Simulation summary

At the r2SCAN meta-GGA level, the Pt-doped (10-11)[1-210] symmetric tilt GB in hcp Ru (solute on the Ru site 1.9 Å away from the interface plane, boundary area of 0.66 nm² per solute atom) (remark: this method missed its lab check) shows a solute segregation energy, referenced to a substitutional site in bulk Ru (negative values favour segregation) of -0.07 eV.